Q: What does LAK give for Hf2ZrNbSi4 in Pmm2 (remark: doubtful: it includes the strain energy of another functional's geometry)?
A: The energy of formation is -0.36 eV per atom.

Task: estimate the DFT-r2SCAN result for Co4 Fe1 Ni1 in P3m1, no. 156 (remark: doubtful: it includes the strain energy of another functional's geometry).
Answer: energy of formation 0.01 eV per atom

Task: estimate the DFT-PBEsol result for O6 Pb2 Sn1 Ti1 in P4/mmm, no. 123 (remark: doubtful: it includes the strain energy of another functional's geometry).
Answer: energy of formation -1.87 eV per atom

Q: What does SevenNet-0 (machine-learned potential) give for Cu2Au2O5 in P-3m1 (remark: doubtful: it includes the strain energy of another functional's geometry)?
A: The energy of formation is 0.01 eV per atom.

Task: estimate the PET-OMat-S (machine-learned potential) result for Ag1 Cu1 In2 Pt4 in P4/mmm, no. 123.
Answer: energy of formation -0.34 eV per atom

Task: estimate the PBE+U result for Ag2CoF4 in Pbam.
Answer: energy of formation -1.70 eV per atom

Q: What does DFT-PBEsol give for O8 Ta3 W1 in P2/m, no. 10?
A: The energy of formation is -2.48 eV per atom.

Q: What does DFT-PBE give for NbPdSi2 in Pmma (remark: doubtful: it includes the strain energy of another functional's geometry)?
A: The energy of formation is -0.42 eV per atom.

Q: What does DFT-PBEsol give for ordered SnSe0.5S0.5 in Pmc2_1, no. 26?
A: The energy of formation is -0.45 eV per atom.

Task: estimate the DFT-PBE result for Ca5Ni2Zn in I4/mcm.
Answer: energy of formation -0.16 eV per atom

Task: estimate the DFT-PBE result for ordered Sc0.5Al0.5N in Pna2_1, no. 33.
Answer: energy of formation -1.50 eV per atom

Task: estimate the PBE+D3(BJ) result for O2 Sn1 Zn1 in P4mm, no. 99.
Answer: energy of formation -1.17 eV per atom

Q: What does PET-MAD-S 1.6 (machine-learned potential) give for B2 Ga2 In1 P5 in I-4m2, no. 119?
A: The energy of formation is -0.21 eV per atom.

Q: What does DFT-PBEsol give for ordered Ge1.5Si1.5N4 in C2, no. 5 (remark: doubtful)?
A: The energy of formation is -0.59 eV per atom.

Q: What does DFT-PBEsol give for BaAl2ZrO6 in Imm2?
A: The energy of formation is -3.05 eV per atom.

Q: What does MACE-MPA-0+D3(BJ) (machine-learned potential) give for Sr2HfZrO6 in P4/m?
A: The energy of formation is -3.56 eV per atom.